First-principles data

Crystal, Space group, Functional, Remark, m_e* [mₑ]
rhombohedral HfZrTiS6, R3, HSE06+D3(BJ), -, 0.60
In2Te5(I), -, HSE06+D3(BJ), -, 0.38
Na2AgRhCl6, R3, r2SCAN, doubtful, 4.31
ZnGeN2, I-42d, PBEsol, -, 0.17
trigonal Ge2ZnS2Te, P3m1, r2SCAN, doubtful: it relaxed to a cell whose proportions differ from the given one's by over 8%, 0.37
RbKCd2Cl4Br2, I4/mmm, PBEsol, -, 0.21
triclinic Ag2LiInBr2Cl4, P1, r2SCAN, -, 0.44
rhombohedral K3RbBeAs2, R3m, PBEsol, -, 0.26
monoclinic Ga3AlSbP3, Pm, r2SCAN, doubtful, 0.32
orthorhombic HHgOF, Pnma, r2SCAN, -, 0.41
monoclinic CaCdH2O2F2, Pm, rMS-RPBEl, -, 0.52
orthorhombic Ba2SrO3, Immm, PBEsol+D3(BJ), -, 0.47
orthorhombic CdHg2ZnTe4, Pmm2, HSE06, -, 0.06
trigonal Mg4CdZnO6, P-3m1, mBJ, -, 0.65
hexagonal LiHfNO, P-6m2, rMS-RPBEl, -, 0.57
monoclinic LiGaSSe, Cm, r2SCAN+D3(BJ), -, 0.48
orthorhombic Cu2MnSiSe2Te2, Fmm2, r2SCAN, -, 1.02
Ca3SSe2, P-3m1, WC, -, 0.40
monoclinic Ag3In2GaTe6, C2, r2SCAN, doubtful: the gap is so narrow that the bands may be inverted, 0.04
RbCl2F, P4/mmm, r2SCAN, -, 0.54
Na2CdCl2Br2, I4/mmm, WC, -, 0.42
monoclinic Na2TeBr4I2, C2/m, LDA, -, 0.72
cubic SnPb3Te4, Pm-3m, optB88-vdW, -, 0.12
KHI2, P63/mmc, r2SCAN+D3(BJ), -, 0.60